Simulation summary

TaWSe (P4/nmm); r2SCAN+rVV10; density 13.38 g/cm³; energy above competing phases 199 meV/atom; cohesive energy 6.82 eV/atom; states at Fermi level 0.53 per eV per atom
C15 TaCo$_{2}$; GGA-PBE; density 13.05 g/cm³; energy above competing phases 21 meV/atom; cohesive energy 6.29 eV/atom; states at Fermi level 1.32 per eV per atom [experiment: TaCo2 (α, MgZn2 type, P63/mmc): density 12.73 g/cm³ (X-ray density, X-ray diffraction)]
KAlICl$_{3}$ (Pna2$_{1}$); r²SCAN; density 2.41 g/cm³; cohesive energy 3.39 eV/atom
MgZrS2 (P63/mmc); r²SCAN; density 4.25 g/cm³; energy above competing phases 107 meV/atom; cohesive energy 4.99 eV/atom
Fe$_{2}$W$_{3}$O$_{12}$ (Pbcn); r2SCAN+U; density 4.98 g/cm³; energy above competing phases 43 meV/atom [experiment: Fe2W3O12 (tetragonal): density 7150 kg/m³]
TlNiCl3 (P63/mmc); r2SCAN+rVV10; density 5.46 g/cm³; energy above competing phases 11 meV/atom; cohesive energy 3.41 eV/atom
FeHfF$_{6}$ (P$\bar{1}$); r2SCAN+U; density 4.75 g/cm³; energy above competing phases 15 meV/atom
BOF (Cmc2$_{1}$); r2SCAN+rVV10; density 2.59 g/cm³; energy above competing phases 20 meV/atom; cohesive energy 6.10 eV/atom